gaseous BMe(AsH3), name: (arsine)(methyl)boron
functional: G0W0@ωB97X-D3(BJ)//ωB97X-D3(BJ)
remark: not checked against measurements; a ground state's spin is unsure
negative of the energy of occupied level 6 relative to vacuum, counted from the highest, degenerate levels grouped: 20.5 eV
negative of the energy of occupied level 7 relative to vacuum, counted from the highest, degenerate levels grouped: 23.4 eV